First-principles data

We ran DFT (r2SCAN) on interstitial S in iridium oxide [P4₂/mnm, no. 136] (most stable, S replaces an O atom and kicks it out, 1 O around S, host O displaced off lattice sites) and found that its closest S-O contact is 1.55 angstrom and its d(S–V_O) with the vacancy at the nearest ideal O site is 0.23 angstrom.